Calculated properties

Q: What does r²SCAN give for CaNi5Si3 [Cmcm, orthorhombic]?
A: The r²SCAN ΔE_ads(O) is -1.10 eV.

Q: What does r²SCAN give for the pyrite-type rhodium ditelluride (100) surface?
A: The r²SCAN ΔE_ads(O) is 1.927 eV, the OOH adsorption energy using the regularized-restored SCAN (r²SCAN) functional is 3.78 eV and the E_ads(O) − E_ads(OOH) (r²SCAN) is -1.85 eV.